Computed values

MeCHO adsorbed on α-cristobalite SiO2(101) with 4.9 single silanols per nm², non-dissociative adsorption, θ = 0.61 nm⁻² / HSE06-D3//r²SCAN+rVV10 (remark: the same calculation in r2SCAN+rVV10 missed its lab check; at best metastable, as a reacted form is lower in r2SCAN+rVV10) / E_ads (negative for stable adsorption): -0.74 eV
ZrCp(NMe2)3 adsorbed on Si(100)-(2×1), with one NH2 and one H on each dimer, and every NH2 on the same side of the row, non-dissociative adsorption, θ = 0.85 nm⁻² / rev-vdW-DF2//r²SCAN+rVV10 (remark: not checked against measurements) / E_ads (negative for stable adsorption): -0.66 eV
SiH3(NiPr2) adsorbed on amorphous Al2O3 with 7.2 F per nm², coverage 0.90 per nm², intact / ωB97M-V//r²SCAN+rVV10 (remark: not checked against measurements; one small patch, and a learned potential made the glass; the surface is metastable, as it has a lower form; a bond of the surface opens) / E_ads (negative for stable adsorption): -1.39 eV
atomic N adsorbed on fluorinated β-Ga2O3(010), with 2.9 terminal F and 8.7 bridging F per nm², at an adsorbate coverage of 0.73 per square nanometre / rev-vdW-DF2//r²SCAN+rVV10 (remark: not checked against measurements; the surface is metastable, as it has a lower form; a bond of the surface opens) / E_ads (negative for stable adsorption): -1.54 eV / adsorption energy referenced to half a gas-phase N2 molecule: 3.61 eV
RuO4 adsorbed on fluorinated monoclinic HfO2(001), with 7.6 bridging F per nm², coverage 0.95 per nm², intact / RPA+rSE@PBEsol//r²SCAN+rVV10 (remark: not checked against measurements; one of several forms of this termination; the surface is metastable, as it has a lower form) / E_ads (negative for stable adsorption): -0.88 eV
β-phase Si3N4(0001) with 6.0 NH2 and 6.0 NH per square nanometre and CH2 adsorbed on it, non-dissociative adsorption, θ = 0.67 nm⁻² / r²SCAN+rVV10 (remark: not checked against measurements; at best metastable, as a reacted form is lower in r2SCAN+rVV10) / E_ads (negative for stable adsorption): -1.59 eV
AlCl adsorbed on Mo(110) / optB88-vdW//rev-vdW-DF2 (remark: the same calculation in rev-vdW-DF2 missed its lab check; some starts fell apart, so it may be short-lived) / adsorption energy (negative values indicate binding): -2.66 eV / ΔE_f (vs. Al(s), HCl(g), H2(g)): -2.46 eV
N2 on Rh(211) / r²SCAN+rVV10//rev-vdW-DF2 (remark: the same calculation in rev-vdW-DF2 missed its lab check; the slab's lower magnetic state isn't used) / adsorption energy (negative values indicate binding): -0.94 eV / formation energy w.r.t. NH3(g) + H2(g): 1.05 eV
Ru(EtCp)2 adsorbed on hydroxylated anatase TiO2(001), with 4.7 terminal OH per nm², non-dissociative adsorption, θ = 0.78 nm⁻² / HSE06-D3//r²SCAN+rVV10 (remark: not checked against measurements; the real surface's reconstruction is left out) / E_ads (negative for stable adsorption): -1.23 eV
(benzene)(1,3-cyclohexadiene)ruthenium adsorbed on hydroxylated monoclinic ZrO2(-111), with 4.5 bridging OH per nm², coverage 0.75 per nm², intact / ωB97M-V//r²SCAN+rVV10 (remark: not checked against measurements) / E_ads (negative for stable adsorption): -1.06 eV
hexafluorobutadiene adsorbed on bare Cu2O(111), non-dissociative adsorption, θ = 0.81 nm⁻² / rev-vdW-DF2//r²SCAN+rVV10 (remark: not checked against measurements; the surface is metastable, as it has a lower form; a bond of the surface opens) / E_ads (negative for stable adsorption): -1.94 eV
CHCCHO on Cu(111) / optB88-vdW//rev-vdW-DF2 (remark: the same calculation in rev-vdW-DF2 missed its lab check) / adsorption energy (negative values indicate binding): -1.67 eV / formation energy relative to CH4(g), H2O(g) and H2(g): 5.11 eV
atomic chlorine on the ruthenium (0001) surface with all fcc hollow sites occupied by hydrogen, at an adsorbate coverage of 0.99 per square nanometre / RPBE (remark: not checked against measurements) / E_ads (negative for stable adsorption): -1.87 eV / adsorption energy referenced to half a gas-phase Cl2 molecule: -0.57 eV